Simulation summary

[r2SCAN] Pa2Pb2O7 (Fd-3m): net magnetic moment μ = 0.00 μB per atom
[r2SCAN] Cu4YLa (C2/m): net magnetic moment μ = 0.00 μB per atom